Computed values

Compound; Symmetry; System; Theory; Result
Al4Li3NaO8; C2; -; PBEsol; formation energy -2.7 eV per atom
Pd3Ti2 (001) surface; Cmcm; 4.6 Å film; PBE; density of states within about 0.2 eV of the Fermi level 0.938 states/eV per atom